Calculated properties

DFT (r2SCAN) gives orthorhombic Ga1 Ge3 La2 (Pmm2, #25) a mean atoms-in-molecules (AIM) charge on La of 1.45 e, a mean atoms-in-molecules (AIM) charge on Ga of -0.42 e and a mean atoms-in-molecules (AIM) charge on Ge of -0.82 e. DFT (r2SCAN) predicts that rhombohedral Al3 B4 Ca1 O12 (R32, #155) has a Ca-site V_zz of -1.29 ×10²¹ V/m², a Ca quadrupolar asymmetry parameter η_Q of 0.00, a modulus of the calcium nuclear quadrupole coupling e²Qq/h of 1.27 MHz, a highest pure quadrupole resonance frequency of calcium of 0.272 MHz, an Al-site V_zz of 1.13 ×10²¹ V/m² and an Al quadrupolar asymmetry parameter η_Q of 0.18. r²SCAN+rVV10 gives rhombohedral Na3 Np1 Sc3 Se8 (R3̄m, #166) a m_e* in the ab plane of 3.0 m₀. r²SCAN + spin-orbit coupling predicts that rhombohedral B2 Ga1 Lu1 O6 (R3̄, #148) has a r2SCAN gap with SOC of 5.61 eV. DFT (r2SCAN) gives rock-salt MgSe (Fm3̄m, #225) an electron band mass of 0.31 m₀. hybrid DFT (HSE06) gives monoclinic Ni1 Te4 V1 (C2/m, #12) a theoretical VBM–CBM gap of 0.00 eV. r²SCAN+rVV10 shifted to the HSE06 gap predicts that C38H32As2 (C2) has a n_∞ of 1.81, an ion-clamped dielectric constant of 3.27, a n at 589 nm of 1.86, a double refraction at long wavelengths of 0.082, a birefringence at a wavelength of 589 nm of 0.091 and an Abbe coefficient of 21. DFT (r2SCAN) gives CaY3Ru (P21/m) a Ru magnetic moment of -0.07 μB. DFT (r2SCAN) gives monoclinic ordered Cs₀.₄Li₀.₆I (C2/m, #12) a bandgap (r2SCAN, SOC not included) of 4.65 eV. r²SCAN+rVV10 predicts that rhombohedral As12 Ba14 Sn3 (R3, #146) has a m_e* in the ab plane of 4.9 m₀ and an effective mass of electrons along the crystallographic c axis of 4.6 m₀. r²SCAN shifted to the HSE06 gap gives NaTi2N3 (Cmcm) a refractive index n_a at 589 nm of 3.18, a RI at 589 nm (along b) of 2.30 and a refractive index n in the crystallographic c direction at λ = 589 nm of 3.17. DFT (r2SCAN) gives orthorhombic Ag3 Ba3 Mg8 (Immm, #71) a mean atoms-in-molecules (AIM) charge on Ba of 1.10 e, a mean atoms-in-molecules (AIM) charge on Mg of 0.49 e and a mean atoms-in-molecules (AIM) charge on Ag of -2.42 e. DFT (r2SCAN) gives FeGeOS (P212121) an electron band mass of 9.70 m₀. DFT (r2SCAN) gives Ca2ZnP2 (P21/c) a C46 of -0.8 GPa. DFT (r2SCAN) predicts that hexagonal As4 Co6 Hf1 (P6̄m2, #187) has a V/N of 12.9 Å^3/atom. DFT (r2SCAN) gives orthorhombic In1 Ir2 La2 (Immm, #71) a bulk resistivity times mean free path along the axis where the product is largest of 27.1 ×10⁻¹⁶ Ω m².